Calculated properties

At the DFT-r2SCAN level, Y2RhIr [P4/mmm, No. 123] shows a field gradient Vzz (Y) of -2.26 ×10²¹ V/m², a field gradient's asymmetry (Y) of 0.45, a field gradient Vzz (Rh) of -0.58 ×10²¹ V/m² and a field gradient's asymmetry (Rh) of 0.00. According to r2SCAN+rVV10, CsCdPuSe3 [Cmcm] has a volume of 32.0 Å³ per atom.